Simulation summary

Crystal	Case	Functional	Remark	Maxwellian electron-impact ionization rate coefficient at T<sub>e</sub> = 2 eV [m³/s]	Maxwellian electron-impact ionization rate coefficient at T<sub>e</sub> = 3 eV [m³/s]	Maxwellian electron-impact ionization rate coefficient at T<sub>e</sub> = 5 eV [m³/s]	Maxwellian electron-impact ionization rate coefficient at T<sub>e</sub> = 10 eV [m³/s]
gaseous AlMe2(NMe3)	name: dimethyl(trimethylamine)aluminium	binary-encounter-Bethe (BEB) theory on Hartree-Fock orbitals with an ωB97M-V threshold	not checked against measurements	2.6e-15	1e-14	4e-14	1.6e-13
gaseous MgI	name: magnesium monoiodide	binary-encounter-Bethe (BEB) theory on Hartree-Fock orbitals with an ωB97M-V threshold	not checked against measurements	1.2e-15	6.5e-15	2.9e-14	1e-13
gaseous NiCpF	name: (cyclopentadienyl)fluoronickel	binary-encounter-Bethe (BEB) theory on Hartree-Fock orbitals with an ωB97M-V threshold	not checked against measurements; its ionization threshold is unsure; Hartree-Fock's electronic state may differ from DFT's	3.3e-16	2.4e-15	1.5e-14	7.9e-14
gaseous SnH2(PH3)	name: dihydrido(phosphine)tin	binary-encounter-Bethe (BEB) theory on Hartree-Fock orbitals with an ωB97M-V threshold	not checked against measurements	9.7e-16	5.4e-15	2.5e-14	1e-13
gaseous HfS2	name: hafnium disulfide	binary-encounter-Bethe (BEB) theory on Hartree-Fock orbitals with an ωB97M-V threshold	not checked against measurements; Hartree-Fock's electronic state may differ from DFT's	1.1e-15	6.9e-15	3.4e-14	1.4e-13
gaseous Ir(CO)(PH3)	name: carbonyl(phosphine)iridium	binary-encounter-Bethe (BEB) theory on Hartree-Fock orbitals with an ωB97M-V threshold	not checked against measurements; Hartree-Fock's electronic state may differ from DFT's	7.6e-16	4.7e-15	2.4e-14	1.1e-13
gaseous In(iPr-fmd)2	name: bis(N,N'-diisopropylformamidinato)indium	binary-encounter-Bethe (BEB) theory on Hartree-Fock orbitals with an ωB97M-V threshold	not checked against measurements	1.7e-15	1e-14	6.1e-14	3.1e-13
gaseous CrO2Cl	name: chlorodioxochromium	binary-encounter-Bethe (BEB) theory on Hartree-Fock orbitals with an ωB97M-V threshold	not checked against measurements; its ionization threshold is unsure; Hartree-Fock's electronic state may differ from DFT's	8.2e-17	9e-16	7.4e-15	4.5e-14
gaseous BMe(NEt2)	name: (diethylamido)(methyl)boron	binary-encounter-Bethe (BEB) theory on Hartree-Fock orbitals with an ωB97M-V threshold	not checked against measurements	8.2e-16	4.4e-15	2.4e-14	1.2e-13
gaseous CH3CF3	name: 1,1,1-trifluoroethane	binary-encounter-Bethe (BEB) theory on Hartree-Fock orbitals with an ωB97M-V threshold	not checked against measurements	1.4e-17	2.5e-16	3.1e-15	2.6e-14
gaseous OsO3F	name: fluorotrioxoosmium	binary-encounter-Bethe (BEB) theory on Hartree-Fock orbitals with an ωB97M-V threshold	not checked against measurements; its ionization threshold is unsure; Hartree-Fock's electronic state may differ from DFT's	4.6e-17	5.2e-16	4.9e-15	3.6e-14
gaseous SiH2FBr	name: bromofluorosilane	binary-encounter-Bethe (BEB) theory on Hartree-Fock orbitals with an ωB97M-V threshold	not checked against measurements	1.4e-16	1.3e-15	9.7e-15	5.4e-14